First-principles data

Calculations on a Cr dopant on a Zn site in cubic MgZn$_{7}$Se$_{8}$ (F$\bar{4}$3m) (ordered-alloy cell, site 4b, Se coordination number 4, mean interatomic distance to these Se atoms 2.47 Å) with HSE yield a minimum Cr–Se interatomic distance in charge state +1 of 2.43 Å, a magnitude of the Cr displacement from its lattice site for defect charge +1 of 0.06 Å, a minimum Cr–Se interatomic distance in charge state 0 of 2.49 Å, a magnitude of the Cr displacement from its lattice site for defect charge 0 of 0.02 Å, a minimum Cr–Se interatomic distance in charge state -1 of 2.55 Å and a magnitude of the Cr displacement from its lattice site for defect charge -1 of 0.00 Å.

With HSE, we obtain for a Cr dopant on a Mg site in cubic MgZn$_{3}$Se$_{4}$ (P$\bar{4}$3m) (ordered alloy) a minimum Cr–Se interatomic distance in charge state +1 of 2.43 Å, a magnitude of the Cr displacement from its lattice site for defect charge +1 of 0.12 Å, a minimum Cr–Se interatomic distance in charge state 0 of 2.51 Å, a magnitude of the Cr displacement from its lattice site for defect charge 0 of 0.01 Å, a minimum Cr–Se interatomic distance in charge state -1 of 2.55 Å and a magnitude of the Cr displacement from its lattice site for defect charge -1 of 0.01 Å.